Calculated properties

Formula & Symmetry & System & Theory & Remark & Work function [eV] \\
\hline
Al₄CoCu₂ & C2/m, #12 & (110) surface, 7.9 Å slab & hybrid DFT (HSE06) & - & 4.33 \\
Al₅Ru₆W & Cmmm, #65 & (010) surface, 19.0 Å slab & hybrid DFT (HSE06) & - & 4.73 \\
Pt₂SrZn₄ & P4₂/mnm, #136 & (100) surface, 11.5 Å slab & GAM & - & 3.88 \\
AgBa₂Sr & Pnma, #62 & (100) surface, 4.2 Å slab & r2SCAN+SOC & - & 2.28 \\
AlAuNb & P6₃/mmc, #194 & (112̄0) surface, 4.4 Å slab & DFT (PBEsol) & - & 4.79 \\
GaAl5 & P-3m1 & (10-10) surface, 4.9 Å film & DFT (r2SCAN) & - & 4.23 \\
STa₂ & - & vanadium at the Ta position (13-fold site) in a sheet, 25% V-doped & DFT (LDA) & doubtful & 4.49 \\
PtTi & P4/mmm, #123 & (110) surface, 5.9 Å slab & hybrid DFT (HSE06) & - & 4.37 \\